Computed values

C14 YOs₂ | LDA | mean density of states in a window of roughly ±0.4 eV centred on E_F 0.937 states/eV per atom